Task: estimate the LDA result for CuLaMgP<sub>2</sub> (#8).
Answer: average volume per atom 19.8 Å3/atom

Q: What does r2SCAN+SOC give for Hf3TiN (Pm-3m)?
A: The computed VBM–CBM gap is 0.00 eV.